Calculated properties

According to WC, Na2PO8F (P3) (remark: without LO-TO splitting) has a highest phonon wavenumber at q = 0 (without LO–TO splitting) of 1142 cm⁻¹.